Simulation summary

| compound | symmetry | case | theory | remark | electron affinity [eV] | experimental value |
|---|---|---|---|---|---|---|
| MgSiO3 | C2/m, no. 12 | (100) face, 15.5 Å thick layer | GGA-PBEsol | - | 3.26 | - |
| ordered PbS0.5Se0.5 | R-3m, no. 166 | (11-20) face, 8.6 Å thick layer | GGA-PBE | - | 3.42 | - |
| Zn2ScTe3H | P-6m2, no. 187 | (11-20) face, 5.8 Å thick layer | r2SCAN meta-GGA | - | 4.49 | - |
| AgRhO2 | P63/mmc | (10-10) surface, 10.6 Å film | PW91 | - | 4.58 | - |
| MnZn4Se5 | R3m | (11-20) surface, 8.2 Å film | GGA-PBE | - | 4.30 | - |
| monoclinic HfO2 | P21/c | (010) surface, 7.7 Å film | HSE06@PBE | - | 1.59 | HfO2 (phase not stated): electron affinity = 2.5 eV |
| Sc2O3 | R-3c, no. 167 | (0001) face, 4.7 Å thick layer | GGA-PBEsol | - | 1.45 | - |
| rhombohedral Al4C3 | - | (11-20) face, 8.3 Å thick layer | B3LYP | - | 3.10 | - |
| SnGeSe2 | Pmc21 | sheet, 1 layer | GGA-PBE | doubtful | 3.31 | - |
| paraguanajuatite (Bi2Se3) | - | atomically thin sheet, 2-layer stack | PBE+D3(BJ) | - | 5.08 | - |
| Cd2AsCl | R3m, no. 160 | (11-20) face, 4.4 Å thick layer | r2SCAN meta-GGA | - | 3.54 | - |
| ZnMgSSe | R3m, no. 160 | (11-20) face, 6.0 Å thick layer | r2SCAN meta-GGA | - | 3.16 | - |